Computed values

compound & space group & system & method & remark & result \\
\hline
Mg5Ta3N8 & R-3m & neutral Ta vacancy, 32-atom cell & HSE06 & - & average DOS within approximately ±0.4 eV of the Fermi level 0.181 states/eV per atom \\
GdNiBi & #216 & point defect Ni_{Bi}^{0}, 24-atom cell & GGA-PBEsol & - & highest spin magnetic moment among all atomic sites 6.975 μB \\
ZrSi2C3 & #25 & point defect Zr_{i}^{0}, 24-atom cell, from the pure elements & GGA-PBEsol & - & defect formation energy 1.33 eV \\
SrMgPt2Si2 & P-3m1 & neutral Mg interstitial, 54-atom cell & GGA-PBEsol & - & average DOS within approximately ±0.4 eV of the Fermi level 0.381 states/eV per atom \\
Mg7Zn2Al2 & #12 & - & MACE-MPA-0 (machine-learned potential) & - & E_form -0.01 eV/atom \\
CsCl-type IrAl & - & - & r²SCAN-L & doubtful: the average over energy may be far from the value at the Fermi level itself, and can even change the other way & average DOS within approximately ±0.4 eV of the Fermi level 0.369 states/eV per atom \\
(010)-oriented HgSbTeI surface & #8 & 10.6 Å film & r²SCAN & - & surface energy 0.32 J m-2 \\
ScAuZnAl & - & (110)-oriented film, about 9 Å thick, with Hg for the outermost Zn & WC & - & calculated E_gap 0.00 eV \\
Hf2Zr3S7Se3 & #8 & two-dimensional crystal, 1 layer & MS0 & doubtful: it includes the strain energy of another functional's geometry & E_form -1.59 eV/atom \\
Sc4BBi2 & #139 & - & HSE06 & - & average DOS within approximately ±0.4 eV of the Fermi level 0.502 states/eV per atom \\
PtNi5Al6 & #47 & point defect Pt_{Al}^{0} (next to 6 Al and 8 Ni), 24-atom cell, from the pure elements & optB86b-vdW & doubtful: it includes the strain energy of another functional's geometry & defect formation energy 0.51 eV \\
Ti2PbN & #166 & - & HSE06 & - & mean atomic volume 15.1 Å3/atom \\
(100)-oriented MgIrP surface & #62 & 6.4 Å film & HSE06 & - & vacuum work function 4.33 eV \\
alpha-yttrium dicarbide & - & point defect Lu_{Y}, 1 in 8 & HSE06 & - & substitution energy E_sub 0.25 eV \\
(001)-oriented Co5Pt2 surface & #12 & 11.4 Å film & HSE06 & - & average DOS within approximately ±0.2 eV of the Fermi level 0.282 states/eV per atom; DOS spin polarization near E_F -27.41 %; highest spin magnetic moment among all atomic sites 2.361 μB \\
Rb2OsO2F4 & #12 & - & GGA-PBEsol & - & calculated ε(lowest unoccupied) − ε(highest occupied) 1.188 eV \\
Na2CN2 (disodium cyanamide) & #12 & (010) slab, 14.8 Å film & GGA-PBEsol & - & calculated E_gap 2.98 eV \\
Y3Au2Ag3 & #189 & - & GGA-PBEsol & - & bulk modulus K 86 GPa \\
HfZr2Ti4N7 & R3m & B substituting for N (site 7 of 7), 4.76% B & r²SCAN & - & length of lattice vector a 3.118 Å; lattice constant c 53.08 Å; average distance from the dopant site to its 6 nearest neighbors 2.201 Å; atomic volume change ΔΩ/Ω_0 0.862 % \\
Ag2CuAl & C2/m & - & r²SCAN & doubtful: the k-mesh, or the interpolation on it, may be too coarse & length of lattice vector a 5.560 Å; lattice parameter b 5.584 Å; lattice constant c 3.907 Å \\
MgBeSe2 & #8 & point defect v_{Mg}^{0} (site 2 of 2), 48-atom cell, from the pure elements & PET-OMat-S (machine-learned potential) & - & defect formation energy 3.77 eV \\
(100)-oriented YTi2Co2 surface & #139 & 12.3 Å film & r²SCAN+rVV10 & - & vacuum work function 3.83 eV \\
(010)-oriented Ru2AgCu3 surface & #38 & 5.0 Å film & GGA-PBEsol & - & vacuum work function 4.70 eV \\
(100)-oriented Hg2Zn3S5 surface & #44 & 5.9 Å film & r²SCAN & - & surface energy 0.42 J m-2 \\